amorphous InGaZnO4 of low density (5.53 g/cm³), O atom (bonded to 2 In and 1 Ga; 3.64 Å from the defect) at interstitial H (charge +1; as a hydroxyl; nearest metals In at 2.6 Å, In at 2.6 Å, Zn at 2.8 Å, Ga at 3.0 Å and Ga at 3.0 Å) by LAK on r2SCAN geometries (remark: such values missed their lab check; a learned potential made the glass) → nuclear quadrupole coupling constant C_Q of ¹⁷O 6.53 MHz